Within PBEsol, the (103) surface of Hf2Ge [I4/mcm] is found to have a surface energy per unit area of 2.35 J/m². Nb5W2 [I4/mmm] was studied in r2SCAN, where its formation enthalpy equals -0.01 eV/atom. ordered BeSnAs0.5P1.5 [C2] was studied in DD-RSH-CAM with spin-orbit coupling, where its theoretical bandgap difference (lowest direct − fundamental, DD-RSH-CAM) equals 0.08 eV. MgSb4Te7 [P-3m1] was studied in r2SCAN, where its formation enthalpy equals -0.27 eV/atom. AlFe6Ge [P4/mmm] was studied in r2SCAN, where its formation enthalpy equals -0.10 eV/atom. Within r2SCAN, Ag3In3Mg [R-3] is found to have a compression modulus of 62 GPa. Within r2SCAN, PdSiTi [Pnma] is found to have a total magnetic moment per atom of 0.00 μ_B/atom. Bi4GeTe7 [P-3m1] was studied in r2SCAN+rVV10, where its calculated density equals 7.44 g/cc, its energy above the lowest-energy combination of other phases equals 11 meV atom⁻¹ and its cohesive energy equals 2.87 eV/atom. Measurements on Bi4GeTe7 (P-3m1) find a density of 7.61 g/cm³ (hexagonal).